Calculated properties

compound  symmetry  theory  remark  result  expt.
CrRe3B2  Fmm2  r²SCAN  -  maximum local moment m_max 1.18 μB; volume magnetization μ_0M 0.13 T; absolute value of the spin polarization at E_F 9 %; energy of the lowest non-ferromagnetic order relative to the ferromagnetic state 18 meV per magnetic atom  -
NiV2F12  R-3  r2SCAN+U  the magnetic order is undecided  maximum local moment m_max 1.76 μB; volume magnetization μ_0M 0.00 T; energy of the lowest non-ferromagnetic order relative to the ferromagnetic state -0.3 meV per magnetic atom  -
Mn2Co4GeSi  R-3m  r²SCAN  -  maximum local moment m_max 3.11 μB; volume magnetization μ_0M 1.30 T; absolute value of the spin polarization at E_F 97 %; energy of the lowest non-ferromagnetic order relative to the ferromagnetic state 79 meV per magnetic atom  -
LaAlI  P-3m1  r2SCAN+rVV10  -  maximum local moment m_max 0.06 μB; volume magnetization μ_0M 0.02 T; absolute value of the spin polarization at E_F 18 %  -
CaCu5-type YNi5  -  r²SCAN  -  maximum local moment m_max 0.51 μB; volume magnetization μ_0M 0.28 T; absolute value of the spin polarization at E_F 52 %; energy of the lowest non-ferromagnetic order relative to the ferromagnetic state 25 meV per magnetic atom  -
Mn2AlOsO6  R3  r2SCAN+U  -  maximum local moment m_max 4.06 μB; volume magnetization μ_0M 0.77 T; energy of the lowest non-ferromagnetic order relative to the ferromagnetic state 37 meV per magnetic atom  -
CsVI3  P6_3/mmc  r2SCAN+rVV10  -  maximum local moment m_max 2.61 μB; volume magnetization μ_0M 0.00 T; energy of the lowest non-ferromagnetic order relative to the ferromagnetic state -84 meV per magnetic atom  ordered moment = 1.6 μB (CsNiCl3 type, for V, extrapolated to 0 K)
Sc2Ti2Fe2P3  Amm2  r²SCAN  -  maximum local moment m_max 2.25 μB; volume magnetization μ_0M 0.00 T; absolute value of the spin polarization at E_F 0.0 %; energy of the lowest non-ferromagnetic order relative to the ferromagnetic state -13 meV per magnetic atom  -